Formula, Case, Functional, Remark, Change from the bulk in the spacing between cation layers 1 and 2 (counted from the polarization's positive face) [%], Change from the bulk in the spacing between cation layers 2 and 3 (counted from the polarization's positive face) [%], Change from the bulk in the spacing between cation layers 3 and 4 (counted from the polarization's positive face) [%], Change from the bulk in the spacing between cation layers 4 and 5 (counted from the polarization's positive face) [%]
isolated slab with 5 metal-atom layers built from bulk ferroelectric Pca21 ZrO2 in the (111) orientation, "polar axis c, with 3 NH3 taken up on each face per 46 Å² cell", r2SCAN+rVV10, not checked against measurements, -2.6, 1.0, 0.6, -0.1